Computed values

Crystal; Symmetry; System; Theory; Remark; Result; lab value
Al2C3W5; #166; -; LDA; -; density of states within about 0.2 eV of the Fermi level 0.624 states/eV per atom; -
F6FeNb; #225; external pressure of 4.5 GPa; rVV10; -; "density of states within about 0.2 eV of the Fermi level 0.602 states/eV per atom; spin polarisation near the Fermi level -100 %; largest spin moment on one atom 3.459 μB"; -
AsGePSnZn; #1; ε_biax = -2% in the (001) plane; revTPSS; -; density of states within about 0.2 eV of the Fermi level 0.058 states/eV per atom; -
D022-Al3Mg; -; -; HSE06; -; "density of states within about 0.2 eV of the Fermi level 0.310 states/eV per atom; mean Fermi velocity 14.30 10⁵ m/s"; -
Al3Mo2; #139; under biaxial strain of +2.4% in the (001) plane, other dimensions fixed; LDA; -; density of states within about 0.2 eV of the Fermi level 0.532 states/eV per atom; -
C2Cr2N3Ti3; #107; -; PBEsol; -; "density of states within about 0.2 eV of the Fermi level 0.512 states/eV per atom; spin polarisation near the Fermi level 16.15 %; largest spin moment on one atom 2.302 μB"; -
Ir3PdSc4; #65; -; PBEsol; -; density of states within about 0.2 eV of the Fermi level 0.360 states/eV per atom; -
GePtTi; #11; -; HISS+SOC; -; density of states within about 0.2 eV of the Fermi level 0.341 states/eV per atom; -
Mo4Al; I4/m; -; rSCAN; -; density of states within about 0.2 eV of the Fermi level 0.540 states/eV per atom; -
Al4AsN2P; #8; -; r2SCAN; -; density of states within about 0.2 eV of the Fermi level 0.060 states/eV per atom; -
CdCuLaPd; #160; -; vdW-DF3-opt2; -; "density of states within about 0.2 eV of the Fermi level 0.567 states/eV per atom; mean Fermi velocity 5.074 10⁵ m/s"; -
PdZr3; #223; -; LDA; -; density of states within about 0.2 eV of the Fermi level 1.268 states/eV per atom; -
Pt6SnTa; #123; ε_biax = -1.5% in the (001) plane; OFR2; -; "density of states within about 0.2 eV of the Fermi level 0.548 states/eV per atom; energy relative to the unstrained cell 8.161 meV/atom; mean in-plane stress, positive in tension -5.397 GPa"; -
Zr2ZnC; P63/mmc; -; LDA; -; density of states within about 0.2 eV of the Fermi level 0.786 states/eV per atom; -
Sc2AuTl; P4/mmm; -; mBEEF; -; "density of states within about 0.2 eV of the Fermi level 0.621 states/eV per atom; mean Fermi velocity 4.432 10⁵ m/s"; -
ScZrBi; I4/mmm; -4.5% biaxial strain in the (110) plane, other dimensions held; LDA; -; density of states within about 0.2 eV of the Fermi level 0.956 states/eV per atom; -
tungsten monophosphide; #194; -; LDA; -; "density of states within about 0.2 eV of the Fermi level 0.952 states/eV per atom; mean Fermi velocity 4.085 10⁵ m/s"; -
CoCuNi2Pd4; #99; -; HSE06; doubtful: the cell isn't fully relaxed; "density of states within about 0.2 eV of the Fermi level 0.444 states/eV per atom; spin polarisation near the Fermi level -57.71 %; largest spin moment on one atom 2.298 μB"; -
MoTa5; #65; external pressure of 4 GPa; r2SCAN-L; -; density of states within about 0.2 eV of the Fermi level 1.117 states/eV per atom; -
hafnium(III) nitride; #194; initial structure: NiAs type; PBEsol; -; "density of states within about 0.2 eV of the Fermi level 0.375 states/eV per atom; mean Fermi velocity 4.946 10⁵ m/s; shear modulus (Hill average) 142.0 GPa; Young's modulus (Hill average) 361.3 GPa; elastic constant C11 467.3 GPa; elastic constant C12 130.6 GPa"; "HfN (Fm-3m): shear modulus 141 GPa (isotropic average); HfN (fcc, Fm-3m): Young's modulus 530 GPa"
Se4TaTi; #12; -; r2SCAN+rVV10; -; density of states within about 0.2 eV of the Fermi level 0.419 states/eV per atom; -
MgNiGa; I4mm; on the lattice of MgPdGa; HSE06; -; "density of states within about 0.2 eV of the Fermi level 0.309 states/eV per atom; mean Fermi velocity 8.577 10⁵ m/s"; -
CoMn5Ni; #160; ε_biax = -2% in the (0001) plane; PBEsol; -; "density of states within about 0.2 eV of the Fermi level 1.393 states/eV per atom; energy relative to the unstrained cell 17.37 meV/atom; mean in-plane stress, positive in tension -14.36 GPa"; -
RePtS2Se2; Pm; -; OFR2; -; density of states within about 0.2 eV of the Fermi level 0.563 states/eV per atom; -
Zr3Fe2Cu; P4/mmm; -; LDA; -; density of states within about 0.2 eV of the Fermi level 0.792 states/eV per atom; -
PtSe3TeZr; #6; +1.5% uniaxial deformation along [001], cell otherwise fixed; rev-vdW-DF2; -; "density of states within about 0.2 eV of the Fermi level 0.227 states/eV per atom; energy relative to the unstrained cell 1.597 meV/atom; uniaxial stress, positive in tension 1.441 GPa"; -
BrCa2N2; #15; -; v2-sregTM; doubtful: the average over energy may be far from the value at the Fermi level itself, and can even change the other way; density of states within about 0.2 eV of the Fermi level 0.393 states/eV per atom; -
Cr3Si-type Mo3Pt; -; external pressure of 5 GPa; PBEsol; -; density of states within about 0.2 eV of the Fermi level 0.993 states/eV per atom; -
NbCu2; I4/mmm; -; LDA; -; "density of states within about 0.2 eV of the Fermi level 0.718 states/eV per atom; mean Fermi velocity 5.638 10⁵ m/s"; -
CuRu2Ti3; #123; ε_[001] = +1.6%, uniaxial; SG4; -; "density of states within about 0.2 eV of the Fermi level 0.694 states/eV per atom; energy relative to the unstrained cell 1.692 meV/atom; uniaxial stress, positive in tension 2.695 GPa"; -
Ti3AsO2; P-3m1; -; HISS; -; "density of states within about 0.2 eV of the Fermi level 0.551 states/eV per atom; elastic constant C11 160.2 GPa; elastic constant C12 266.8 GPa; elastic constant C13 171.7 GPa; elastic constant C33 310.1 GPa; elastic constant C44 85.36 GPa"; -
IrNi3Ru4; #10; -; PBEsol; -; "density of states within about 0.2 eV of the Fermi level 1.267 states/eV per atom; shear modulus (Hill average) 160.2 GPa; Young's modulus (Hill average) 408.4 GPa; Poisson's ratio (Hill average) 0.275; longitudinal speed of sound in a polycrystal 6.340 km/s; transverse speed of sound in a polycrystal 3.535 km/s"; -